rev-vdW-DF2 predicts that Rh(111) with adsorbed H2O2 (remark: some starts fell apart, so it may be short-lived) has a d(O_ads–Rh_surf), shortest of 2.20 Å, a longest O–H bond in the adsorbed species of 1.00 Å and an O–O bond length in the adsorbate of 1.49 Å.